Simulation summary

r2SCAN+rVV10 shifted to the HSE06 gap gives K₂AuTaS₄ (Fddd, #70) an a-axis refractive index at 589 nm of 2.48, an index of refraction for b-polarized light (589 nm) of 2.33 and a refractive index nc at 589 nm of 2.27.